DFT results

DFT-PBEsol predicts that the band of the Si-Cl stretch of Cl bonded to Si (2 modes per cell) at the reacting site after the step SiH2Cl2(g) → SiH2Cl* + Cl* (at two bonded surface atoms (bare Si and bare Ge)) on Si(110) surface with all other sites capped by H (slab model with a cell area of 1.3 nm²) (remark: not checked against measurements; the product may have lower forms; rough, from few k-points) has an IIR per cell (in-plane, x + y) of 92 km/mol. optB88-vdW on rev-vdW-DF2 geometries gives an ordered monolayer of the carboxylic acid C12H22O2 (R-COOH → RCOO* + ½ H2, R = undec-10-enyl) on clean Ru(0001) (remark: this kind of calculation missed its lab check) a packing density with the lowest energy per molecule among 3.97, 4.54 and 5.29 of 4.54 molecules/nm². DFT (r2SCAN) predicts that an arsenic-site vacancy in zinc-blende boron arsenide (spin-polarized, total moment 1 μB at charge state 0 and 0 μB at charge state -1) (remark: the same atoms are lower as another defect; the spin is unsure; may be a broken-symmetry spin state) has a mass-weighted atomic displacement between the relaxed 0 and -1 charge states of 0.80 amu^½ Å and a largest atomic displacement between the 0 and -1 charge states of 0.04 Å. ωB97X-D3(BJ) gives the TS of the protolysis Nb(NH₂)Cl₄(g) + NH₃(g) → Nb(NH₂)₂Cl₃(g) + HCl(g) (singlet pathway) an absolute value of the imaginary frequency of 106 cm^-1 and an overall charge on the first reactant's atoms by Hirshfeld (stockholder) partitioning of 0.03 e.